Q: What does r²SCAN+rVV10 give for MoSTe (P3m1) (remark: doubtful: it includes the strain energy of another functional's geometry)?
A: The formation energy per atom is -0.60 eV/atom.

Task: estimate the SevenNet-l3i5 (machine-learned potential) result for AgBi2S3Br (P21/m).
Answer: formation energy per atom -0.38 eV/atom

Task: estimate the MACE-MPA-0 (machine-learned potential) result for Cd3MgO4 (Amm2).
Answer: formation energy per atom -1.51 eV/atom

Task: estimate the DFT (PBE) result for δ-TiH2 (Fm-3m).
Answer: formation energy per atom -0.49 eV/atom
Measurements on it find a formation enthalpy of -144 kJ/mol, or -0.497 eV/atom (cubic, 298 K).

Q: What does r2SCAN meta-GGA give for AlInSn2Sr2 (P63mc)?
A: The formation energy per atom is -0.57 eV/atom.

Q: What does DFT (PBEsol) give for Cl3FeK (Pnma)?
A: The formation energy per atom is -1.25 eV/atom.

Q: What does DFT (PBE) give for CdSc2Se4 (P-42m)?
A: The formation energy per atom is -1.19 eV/atom.

Task: estimate the PBEsol+D3 result for a 2D sheet of In4SSe3 (C2/m) (1 layer).
Answer: formation energy per atom -0.47 eV/atom

Task: estimate the DFT (PBE) result for ScAl2P3 (P-6m2).
Answer: formation energy per atom -0.70 eV/atom

Task: estimate the SevenNet-0 (machine-learned potential) result for AlIn2O6Y (R3).
Answer: formation energy per atom -2.38 eV/atom

Q: What does DFT (PBEsol) give for HfO8Ti3 (C222)?
A: The formation energy per atom is -3.27 eV/atom.

Q: What does DFT-LDA give for AsCs4P2Sb3 (Cm) (remark: doubtful: it includes the strain energy of another functional's geometry)?
A: The formation energy per atom is -0.35 eV/atom.

Q: What does DFT (PBEsol) give for Al3GaN4 (P3m1)?
A: The formation energy per atom is -1.29 eV/atom.

Task: estimate the MACE-MPA-0+D3(BJ) (machine-learned potential) result for a 2D sheet of Bi4SSeTe4 (C2/m) (1 layer).
Answer: formation energy per atom -0.26 eV/atom

Q: What does DFT (PBEsol) give for Al2CaSi2 (P-3m1)?
A: The formation energy per atom is -0.31 eV/atom.

Task: estimate the PBEsol+D3(BJ) result for Al3As8Ga4In (Pm) (remark: doubtful: it includes the strain energy of another functional's geometry).
Answer: formation energy per atom -0.27 eV/atom

Task: estimate the r2SCAN meta-GGA result for HfTiGa2As2 (C2).
Answer: formation energy per atom -0.56 eV/atom

Task: estimate the PET-OMat-S (machine-learned potential) result for CsCl-type LiMg.
Answer: formation energy per atom -0.06 eV/atom

Q: What does DFT (PBEsol) give for Na8O10SeTe (P1) (remark: doubtful: it includes the strain energy of another functional's geometry)?
A: The formation energy per atom is -1.47 eV/atom.

Task: estimate the DFT (PBE) result for CaCd4Sb4Sr (P-3m1) (remark: doubtful: it includes the strain energy of another functional's geometry).
Answer: formation energy per atom -0.47 eV/atom

Task: estimate the PET-OMat-S (machine-learned potential) result for a 2D sheet of AsP2Sb (P1) (1 layer) (remark: doubtful: it includes the strain energy of another functional's geometry).
Answer: formation energy per atom 0.13 eV/atom

Task: estimate the DFT (PBEsol) result for AlGa3O6 (Pm).
Answer: formation energy per atom -2.15 eV/atom

Task: estimate the DFT (PBEsol) result for CuPt-type AlInP2.
Answer: formation energy per atom -0.36 eV/atom

Task: estimate the SevenNet-0 (machine-learned potential) result for Ge3O4Zn (Pmm2) (remark: doubtful: it includes the strain energy of another functional's geometry).
Answer: formation energy per atom -1.15 eV/atom

Task: estimate the PBE+D3(BJ) result for MoSe4Ta (Cm).
Answer: formation energy per atom -0.74 eV/atom

Q: What does optB88-vdW give for a 2D sheet of MoS6W2 (Cm) (1 layer) (remark: doubtful: it includes the strain energy of another functional's geometry)?
A: The formation energy per atom is -0.96 eV/atom.

Task: estimate the DFT (PBEsol) result for C2MoSi (P63mc).
Answer: formation energy per atom 0.29 eV/atom

Task: estimate the SevenNet-l3i5 (machine-learned potential) result for CoSe (P63/mmc).
Answer: formation energy per atom -0.16 eV/atom
In experiments on it, the formation enthalpy is -14.6 kcal/mol (298 K).

Q: What does r²SCAN+D3(BJ) give for a 2D sheet of gamma-gallium monoselenide (R3m) (1 layer)?
A: The formation energy per atom is -0.63 eV/atom.

Task: estimate the revTPSS result for Sc2In2Al3GaO12 (R3) (remark: doubtful: it includes the strain energy of another functional's geometry).
Answer: formation energy per atom -2.64 eV/atom

Task: estimate the PBE+D3 result for vacancy-ordered double perovskite Cs2SnBr6 (Fm-3m) (remark: doubtful: it includes the strain energy of another functional's geometry).
Answer: formation energy per atom -1.53 eV/atom

Task: estimate the DFT (PBE) result for Zr2Sn2GeC3 (Cmm2).
Answer: formation energy per atom 0.38 eV/atom